Co2BiO6 (P-31m, no. 162) by DFT-r2SCAN → density 7.43 g/cm³, energy above competing phases 15 meV/atom, cohesive energy 4.30 eV/atom, states at Fermi level 0.56 per eV per atom
NiSnB2O6 (R-3, no. 148) by DFT-HSE06 → computed band gap 5.0 eV
V2SnO6 (P42/mnm, no. 136), temperature: 300, grain: 20 by Boltzmann equation in r2SCAN (remark: without scattering by spins) → mean lattice thermal conductivity at 300 K by the Boltzmann equation in r2SCAN 6.25 W/(m K), lattice thermal conductivity in its worst direction at 300 K by the Boltzmann equation in r2SCAN 6.00 W/(m K), ratio of the best direction's lattice thermal conductivity to the worst's at 300 K by the Boltzmann equation in r2SCAN 1.06, mean lattice thermal conductivity in r2SCAN at 300 K in grains of 20 nm 3.74 W/(m K)
perovskite yttrium scandate by DFT-HSE06 → computed least direct gap 6.33 eV